Simulation summary

When Li3Cr2MoO6 (space group C2/m, No. 12) is calculated with optB86b-vdW (remark: doubtful: it includes the strain energy of another functional's geometry), the energy of mixing from LiMoO2 and LiCrO2 in the R-3m structure is 44.33 meV/atom.